Calculated properties

Task: estimate the r²SCAN with a full core hole result for an O atom (neighbours Ga at 1.83 Å (which has 4 O), Zn at 2.05 Å (4 O), Zn at 2.20 Å (4 O), In at 2.24 Å (5 O); 3.28 Å from the defect) at an O vacancy (charge +2; the missing O was bonded to 1 Ga and 3 Zn; nearest metals Zn at 2.1 Å, Zn at 2.4 Å, Ga at 2.5 Å, Ga at 2.9 Å and Zn at 3.2 Å) in amorphous 1:3:6 indium-gallium-zinc oxide (remark: such values missed their lab check; a learned potential made the glass; the structure isn't a minimum in HSE06; includes a lasting rearrangement of the glass).
Answer: shift in the O K-edge absorption threshold with respect to the same atom without the defect 0.15 eV and centre-of-gravity shift of the O K-edge absorption spectrum with respect to the same atom in the defect-free cell -0.04 eV

Q: What does r²SCAN with a full core hole give for an O atom (neighbours Ga at 1.87 Å (which has 5 O), Ga at 1.89 Å (5 O), In at 2.07 Å (5 O); 3.64 Å from the defect) at an O vacancy (charge +2; the missing O was bonded to 3 In; nearest metals In at 1.9 Å, In at 2.3 Å, In at 2.4 Å, In at 3.1 Å and Ga at 3.2 Å) in amorphous In-Ga oxide (In:Ga = 1:1) (remark: such values missed their lab check; a learned potential made the glass)?
A: The shift in the O K-edge absorption threshold with respect to the same atom without the defect is -0.81 eV and the centre-of-gravity shift of the O K-edge absorption spectrum with respect to the same atom in the defect-free cell is 0.34 eV.